bcc-Mo Σ11[1$\bar{1}$0](332) STGB with S impurities, 1.07 solute atoms per nm² by DFT (PBEsol) (remark: the same calculation in r2SCAN missed its lab check) -> segregation energy from its most stable site in bulk Mo (negative if bound) (most stable site) -1.93 eV